Q: What does HSE12 give for the caesium bromide(11-20) surface in P63/mmc, No. 194 (12.4 Å thick film)?
A: The calculated E_g^dir is 4.984 eV.
Measurements on bulk CsBr (CsCl type, Pm-3m) find a band gap of 7.3 eV (mostly low-temperature values).

Task: estimate the N12-SX result for a (110) thin film of Sr-Ca-Sn compound SrCaSn (about 11 Å thick, with lead in place of the outermost calcium).
Answer: calculated E_g^dir 0.323 eV

Q: What does r²SCAN+rVV10 give for a two-dimensional crystal of Pb5S2I6 in C2/m, No. 12 (number of layers: 1)?
A: The calculated E_g^dir is 2.725 eV.
Experimentally, bulk Pb5S2I6 (C2/m) has an optical gap of 2.0 eV (approximate value, reflection spectra).

Task: estimate the HISS result for the ordered Mg0.4Cd0.6S0.8Te0.2(11-20) surface in R3m, No. 160 (8.3 Å thick film).
Answer: calculated E_g^dir 2.860 eV

Q: What does r²SCAN give for the bismuth cobaltate(001) surface in Pnma, No. 62 (10.6 Å thick film)?
A: The calculated E_g^dir is 0.486 eV.

Q: What does HISS give for the alpha-calcium difluoride(311) surface (9.8 Å thick film)?
A: The calculated E_g^dir is 8.719 eV.
In experiments on bulk CaF2 (fluorite, Fm-3m), the smallest direct gap is 11.7 eV (single crystal, Γ15-Γ1 interband transition, above exciton peak, reflection spectra).

Task: estimate the HSEsol result for AlGeP in P3m1.
Answer: calculated E_g^dir 1.772 eV

Q: What does r²SCAN+D4 give for a (010) slab of indium aluminum arsenide InAl2As3 in Cc, No. 9 (6.2 Å thick film)?
A: The calculated E_g^dir is 0.931 eV.

Q: What does GW (G0W0@r²SCAN) give for the magnesium dicarbide(100) surface in P42/mnm, No. 136 (11.8 Å thick film)?
A: The calculated E_g^dir is 5.247 eV.

Q: What does BEEF-vdW give for a (11-20) slab of magnesium hafnium arsenide MgHfAs2 in R3m, No. 160 (3.8 Å thick film)?
A: The calculated E_g^dir is 0.621 eV.

Task: estimate the r²SCAN result for the (100) surface of CoPTe in Pca21 (11.6 Å film).
Answer: calculated E_g^dir 0.299 eV

Q: What does HSE give for Rb2CdSnTe4 in I-42m?
A: The calculated E_g^dir is 1.956 eV.